DFT results

[PET-OMat-S (machine-learned potential)] PtPdGe2 (space group P21/m), -1.5% uniaxial strain along [010]: volume per atom = 16.7 Å3/atom
[SevenNet-0 (machine-learned potential)] Nb2CrSe4 (space group C2/m), -1% strain applied along the [100] axis: strain energy Es = 0.448 meV atom⁻¹, uniaxial stress (+ tensile, − compressive) = -0.748 GPa
[SevenNet-l3i5 (machine-learned potential)] HfZr2N3 (space group C2/c): formation energy = -1.75 eV/atom
[DFT (PBEsol)] ZnSiO3 (space group Ibam), relaxed from Ibam: a-axis lattice constant = 9.352 Å, length of lattice vector b = 10.91 Å, c = 5.496 Å, density = 3.352 g/cm^3, average nearest-neighbour interatomic distance = 1.689 Å, minimum distance from Zn to any other atom = 1.937 Å [measured: ZnSiO3 (ilmenite, R-3): density = 5.253 g/cm³ (X-ray density, powder X-ray diffraction)]
[DFT (PBEsol)] WHfSTe3, ultrathin sheet, using the WMoSTe3 cell parameters: density of states within about 0.2 eV of the Fermi energy = 0.592 states/eV per atom
[DFT (PBEsol)] BeZn3Se4 (space group R3m), using the BeZn3S4 cell parameters: average nearest-neighbour interatomic distance = 2.241 Å, mean bond length between the Se site and its 4 nearest neighbours = 2.272 Å
[DFT (r2SCAN)] Cd3RhCrO6 (space group R-3c): largest local magnetic moment (spin contribution) = 2.850 μ_B
[revPBE+D3(BJ)] CaZn3O4 (space group Pm) (remark: doubtful: it includes the strain energy of another functional's geometry): formation energy = -1.69 eV/atom
[DFT (r2SCAN)] AlCu (space group Pmmn), (010)-plane biaxial strain: +3.6%: lowest zone-centre optic mode frequency (negative when imaginary) = 137.5 cm⁻¹
[PET-OMat-S (machine-learned potential)] Fe2PtNi5 (space group Pmmm): lowest zone-centre optic mode frequency (negative when imaginary) = 116.6 cm⁻¹
[PET-OMat-S (machine-learned potential)] Mn6IrNiN2 (space group P4/mmm): volume per atom = 11.2 Å3/atom
[DFT-LDA] YBaCuFeO5 (space group P4mm), -1.5% uniaxial strain along [001]: near-EF spin polarization = -26.61 %, largest local magnetic moment (spin contribution) = 3.045 μ_B, strain energy Es = 1.354 meV atom⁻¹, uniaxial stress (+ tensile, − compressive) = -2.075 GPa
[SevenNet-0 (machine-learned potential)] In6Se7 (space group P21/m): formation energy = -0.49 eV/atom
[DFT (PBE)] ordered Sn0.5Ge0.5O2 (space group P21/c), (001)-plane biaxial strain: +2%: volume per atom = 11.4 Å3/atom
[DFT (r2SCAN)] In2AlN3 (space group Immm), using the Sc2AlN3 cell parameters: B0 = 287 GPa
[DFT (PBE)] ordered Sn0.1Si0.4Ge0.5 (space group Imm2), under +1.5% shear between [001] and [100]: strain energy Es = 0.978 meV atom⁻¹, shear stress component = 0.897 GPa